compound & symmetry & functional & remark & result \\
\hline
TaV5C3 & R3 & WC & doubtful: the average over energy may be far from the value at the Fermi level itself, and can even change the other way & density of states within about 0.2 eV of the Fermi level 0.420 states/eV per atom \\
V2Ga & I4/mmm & OFR2 & - & formation energy -0.2 eV/atom \\